First-principles data

In1 Sc2 Zn2 (space group Cmmm) was studied in r²SCAN, where its EFG tensor eigenvalue Vzz for Sc equals -1.28 ×10²¹ V/m², its ηQ(Sc) equals 0.44, its Sc NQCC (absolute value) equals 6.83 MHz, its max. NQR freq. (Sc) equals 1.43 MHz, its EFG tensor eigenvalue Vzz for Zn equals 5.16 ×10²¹ V/m² and its ηQ(Zn) equals 0.75.